Computed values

An O atom (bonded to 1 In, 1 Ga and 1 Zn; 2.62 Å from the defect) at an O vacancy (charge 0; the missing O was bonded to 2 In, 1 Ga and 1 Zn; nearest metals Ga at 1.6 Å, In at 1.9 Å, Zn at 2.0 Å, In at 2.3 Å and In at 3.6 Å) in melt-quenched amorphous InGaZnO4 (quench rate 270 K/ps) was studied in LAK on r2SCAN geometries (remark: such values missed their lab check; a learned potential made the glass), where its C_Q(¹⁷O) equals 4.42 MHz.
An O atom (bonded to 1 In and 3 Zn; 3.90 Å from the defect) at interstitial H (charge -1; as a hydroxyl; nearest metals In at 2.3 Å, Zn at 2.4 Å, Zn at 2.6 Å, In at 2.7 Å and Zn at 2.7 Å) in amorphous In-Zn-O with In:Zn = 1:3 was studied in LAK on r2SCAN geometries (remark: such values missed their lab check; a learned potential made the glass; it may ionize in a larger cell; metals trap two of the electrons, and in HSE06 such forms are almost never as stable as charge +1), where its C_Q(¹⁷O) equals -1.00 MHz.
Within HSE06 on r2SCAN geometries, an O atom (bonded to 2 Ga and 1 Zn; 2.71 Å from the defect) at an O vacancy holding two H (charge 0; as two H on metals; the missing O was bonded to 1 Ga and 3 Zn; nearest metals Ga at 1.8 Å, Zn at 2.0 Å, Zn at 2.2 Å, Zn at 2.2 Å and Ga at 3.0 Å) in amorphous multicomponent oxide with In, Ga and Zn cations in a mole ratio of 1:3:2 (remark: such values missed their lab check; a learned potential made the glass) is found to have a C_Q(¹⁷O) of 4.81 MHz.
Within r2SCAN meta-GGA, an O atom (bonded to 2 In and 1 Ga; 3.66 Å from the defect) at an O vacancy (charge 0; the missing O was bonded to 3 In; nearest metals In at 1.8 Å, In at 2.2 Å, In at 2.3 Å, In at 2.8 Å and Ga at 3.8 Å) in amorphous In-Ga-O with In:Ga = 3:1 (remark: such values missed their lab check; a learned potential made the glass) is found to have a C_Q(¹⁷O) of 2.87 MHz and an asymmetry η_Q of the quadrupole coupling tensor of 0.77.